Q: What does LAK on r²SCAN geometries give for an O atom (bonded to 2 In and 1 Ga; 2.76 Å from the defect) at interstitial H (charge -1; as H on metal; nearest metals Zn at 1.7 Å, Ga at 1.9 Å, In at 3.0 Å, In at 3.3 Å and Zn at 3.4 Å) in a-InGaZnO4 (remark: such values missed their lab check; a learned potential made the glass; usually not the lowest form at this charge)?
A: The quadrupole coupling C_Q of ¹⁷O is 4.78 MHz.

Q: What does r²SCAN give for an O atom (bonded to 3 In and 1 Ga; 3.65 Å from the defect) at interstitial H (charge -1; as a hydroxyl; nearest metals In at 2.6 Å, Ga at 2.6 Å, In at 2.8 Å, In at 2.8 Å and In at 3.1 Å) in amorphous ternary oxide containing indium and gallium in a mole ratio of 3 to 1 (remark: such values missed their lab check; a learned potential made the glass; it may ionize in a larger cell; metals trap two of the electrons, and in HSE06 such forms are almost never as stable as charge +1; includes a lasting rearrangement of the glass)?
A: The quadrupole coupling C_Q of ¹⁷O is 2.25 MHz and the field-gradient asymmetry η is 0.37.

Q: What does r²SCAN give for an O atom (neighbours Zn at 2.05 Å (which has 4 O), In at 2.05 Å (5 O), Zn at 2.07 Å (4 O), In at 2.28 Å (5 O); 2.5 Å from the defect) at an O vacancy (charge +2; the missing O was bonded to 1 In and 3 Zn; nearest metals Zn at 2.0 Å, Zn at 2.0 Å, Zn at 2.3 Å, In at 2.7 Å and In at 3.3 Å) in amorphous In-Zn oxide (In:Zn = 2:1) (remark: such values missed their lab check; a learned potential made the glass; the sign means little, as η is near 1)?
A: The quadrupole coupling C_Q of ¹⁷O is 2.34 MHz and the field-gradient asymmetry η is 0.97.

Task: estimate the HSE06 on r²SCAN geometries result for an O atom (bonded to 1 Ga and 2 Zn; 3.38 Å from the defect) at an O vacancy holding one H (charge -1; as H on metal; the missing O was bonded to 1 In and 2 Ga; nearest metals Ga at 1.9 Å, In at 2.0 Å, Ga at 2.7 Å, Zn at 3.1 Å and Zn at 3.3 Å) in In-Ga-Zn oxide (amorphous, 2:1:1 metal atomic ratio) (remark: such values missed their lab check; a learned potential made the glass; it may ionize in a larger cell; metals trap two of the electrons, and in HSE06 such forms are almost never as stable as charge +1).
Answer: quadrupole coupling C_Q of ¹⁷O 5.00 MHz